Crystal	Symmetry	Case	Functional	Remark	Result
CuAs2O6	P-1	-0.8% uniaxial strain along [010]	vdW-DF	-	total magnetic moment per atom 0.11 μB per atom
C10H8Br2F2Sb2Pt	P-1, No. 2	(100) biaxial strain, ε = +1%	rVV10	-	volume per atom 13.8 Å^3/atom
MnFe7	Fm-3m	-	DFT (PBEsol)	doubtful	DOS near E_F (about ±0.2 eV) 1.148 states/eV per atom; spin polarization near the Fermi level -24.95 %; shear modulus (VRH average) 139.0 GPa; Young's modulus E in the Hill approximation 347.9 GPa; c11 321.8 GPa; c12 188.7 GPa
ordered Hf0.5Zr0.5Fe2	P-3m1, No. 164	-	HISS	-	total magnetic moment per atom 1.33 μB per atom
ZrRuCoAl	F-43m	-	PET-OMat-S (machine-learned potential)	without LO-TO splitting	highest-frequency Γ mode without LO–TO splitting 285 cm⁻¹
Ir2CoZn	C2/m	spins 120° spiral	DFT (r2SCAN)	-	total magnetic moment per atom 0.00 μB per atom
AuNaC2	P4/mmm, No. 123	(001) biaxial strain, ε = +2%	SCAN+rVV10	-	E(ε) − E(0) 3.124 meV/atom; average in-plane stress (tensile positive) 1.293 GPa
CaSrS2O8	R-3, No. 148	-	PBEsol+D3(BJ)	doubtful: it includes the strain energy of another functional's geometry	ΔH_f -2.35 eV atom⁻¹
Zn4CdSe3Te2	Cm, No. 8	(001) biaxial strain, ε = +0.8%	DFT-LDA	doubtful	hole effective mass (harmonic mean over directions) 0.150 mₑ
ordered PbSe0.5Te0.5	-	atomically thin sheet, in the Sn2SeTe lattice	GW (G₀W₀@r²SCAN)	-	calculated E_gap 1.51 eV
CuIrO4	I41md, No. 109	-	hybrid DFT (HSE06)	-	ΔH_f -0.39 eV atom⁻¹
Pt5Fe	P4/mmm, No. 123	up-up-down spin configuration	DFT (PBEsol)	-	DOS near E_F (about ±0.4 eV) 1.304 states/eV per atom; spin polarization near the Fermi level 0.54 %; maximum site-projected spin moment 2.935 Bohr magnetons; relative energy ΔE (FM start = 0) 87.80 meV per Fe atom